1. amorphous-phase InGaZnO₄, In atom (with a share of the trapped electrons; neighbours O at 2.19, 2.33, 2.37 and 2.40 Å; nearest metal Zn at 2.68 Å; 2.04 Å from the defect) at an O vacancy holding one H (charge -1; as H on metal; the missing O was bonded to 1 In, 1 Ga and 2 Zn; nearest metals Ga at 2.0 Å, In at 2.1 Å, Zn at 2.3 Å, Zn at 2.4 Å and In at 3.6 Å): r2SCAN (remark: not checked against measurements; a learned potential made the glass; it may ionize in a larger cell; metals trap two of the electrons, and in HSE06 such forms are almost never as stable as charge +1; without the cell's charged background, about 0.2 eV higher per unit of positive charge; with the core hole its sign may differ) initial-state In 1s binding energy relative to the average for indium in the defect-free film 0.23 eV, change in the atom's initial-state In 1s binding energy on introducing the defect 0.09 eV